First-principles data

DFT (PBEsol) gives rhombohedral Al3Ga2PSb4 (No. 160) (+2% biaxial strain parallel to (0001)) an energy relative to the unstrained cell of 7.678 meV/atom and a mean in-plane stress, positive in tension of 2.272 GPa.
rev-vdW-DF2 gives trigonal ScGe2SbTe5 (No. 156) (+0.5% biaxial strain parallel to (10-10)) a hole mass (harmonic mean over directions) of 0.140 m_e, an energy relative to the unstrained cell of 0.330 meV/atom and a mean in-plane stress, positive in tension of 0.386 GPa.
r2SCAN meta-GGA gives trigonal Ga5In3N8 (No. 156) a lattice constant a of 3.317 Å, a lattice constant c of 21.77 Å, a density of 6.443 g/cm³ and a mean distance to the nearest neighbour of 1.988 Å.
GFN1-xTB (tight binding) gives orthorhombic W3NbSe8 (No. 44) (shear strain of +1.5% between the [001] and [010] directions) a density of states within about 0.4 eV of the Fermi level of 0.358 states/eV per atom.